Computed values

NaInSe2 (P-3m1), -1% biaxial strain in the (0001) plane | GGA-PBEsol | E_strain 1.653 meV atom⁻¹ | mean in-plane normal stress in the tension-positive convention -1.125 GPa
PtCu2Al (F-43m) | r²SCAN | density of states within about 0.2 eV of the Fermi energy 0.303 states/eV per atom | average Fermi velocity 10.63 10⁵ m/s | polarization-averaged intraband plasma energy 8.364 eV | ρ × λ (directional average) 7.573 10⁻¹⁶ Ω m²
InGaSb2 (P-4m2) | PBE0 | calculated lowest direct bandgap 0.898 eV; vs experiment: Ga0.5In0.5Sb (alloy, F-43m): band gap = 0.34 eV
Ta2CuAl (I4/mmm) | GGA-PBEsol | C13 145.5 GPa | C33 220.2 GPa | C44 133.1 GPa | polarization-averaged intraband plasma energy 5.379 eV | ħω_p,ab 6.218 eV | c-axis Drude plasma frequency 3.081 eV
BaCaFe (P21/m) | PET-OMat-S (machine-learned potential) | incompressibility 13 GPa
Ga2O3 (Ia-3) | LC-ωPBE+SOC | lowest Γ-point phonon frequency excluding acoustic modes (imaginary reported as negative) 147.8 cm-1
Sc3In3Ga2N8 (P2/m), -1.2% biaxial strain in the (010) plane | GGA-PBEsol | lowest Γ-point phonon frequency excluding acoustic modes (imaginary reported as negative) 104.6 cm-1 | mean clamped-ion dielectric constant 9.446 | zero-frequency electronic refractive index (directional average) 3.073
ZnCd4SSe4 (Imm2) | GGA-PBEsol (remark: without LO-TO splitting) | highest optical phonon frequency at Γ 267 cm-1